* Ti(NMe2)4 adsorbed on Mo(110), with half a layer of O in threefold hollows (2×1), coverage 0.89 per nm², intact: rev-vdW-DF2 (remark: at best metastable, as a reacted form is lower in r2SCAN+rVV10) shortest interfacial Ti-O bond, adsorbate Ti to substrate O 2.08 Å